Calculated properties

PBE0-D3(BJ)//ωB97X-D3(BJ) run on Rh⁻ formation via the gas-phase ion-pair process Rh(C2H4) + e → Rh⁻ + C2H4⁺ + e (remark: not checked against measurements; an atom's spin-orbit lowering may be too small) finished: thermochemical threshold Eth(0 K) = 11.09 eV
r2SCAN with half a core hole run on a-InGaZnO4 model prepared by cooling at 3 K/ps, O atom (neighbours Ga at 1.86 Å (which has 4 O), Ga at 1.88 Å (4 O), Ga at 1.88 Å (4 O)), pristine, quenched model 3, 1 eV broadening, energies calibrated against the measured ZnO peak (remark: not checked against measurements; a learned potential made the glass) finished: X-ray absorption cross-section σ at O K-edge peak 1 of 3 = 1.15 Mb, O K-edge absorption cross section at the 2nd of 3 peaks = 1.58 Mb, O K-edge absorption cross section at the 3rd of 3 peaks = 0.41 Mb
HSE06-D3//r2SCAN+rVV10 run on SiMe3(OMe) adsorbed on a free monolayer of MoS2, not dissociated, surface concentration 0.72E14 cm-2 (remark: not checked against measurements) finished: ΔE_ads (negative means binding) = -0.63 eV
HSE06 at r2SCAN's lattice run on wurtzite gallium(III) nitride, hydrogen-iron pair (H_i–Fe_Ga), charge +1, C3v symmetry, local vibrational mode: the 3rd highest of 3, mostly of atoms other than the defect's H, in a phonon gap (remark: its lab check passed, but had no case like this) finished: vibrational frequency in the harmonic approximation = 474 cm^-1